Calculated properties

Crystal; Symmetry; System; Theory; Result; observed
Ga5N4P; Imm2; -; HSE06; formation energy -0.4 eV per atom; -
rhombohedral elemental bismuth; R-3m; uniaxial strain ε = +1.5% along [1-100]; HSE12s; calculated band gap 0.0 eV; unstrained Bi (R-3m): smallest direct gap 0.01 eV (semimetal, gap at L point, approximate)